First-principles data

Na2Mg2TeO6 in #20, ion: Na, by: vacancy, directions: 1 by a learned potential (on structures that it relaxed and DFT didn't) => Na vacancy migration barrier along the lowest-energy path (machine-learning potential) 0.07 eV
LuScFe3Co in #160 by r2SCAN meta-GGA => formation energy from the elements -0.20 eV atom⁻¹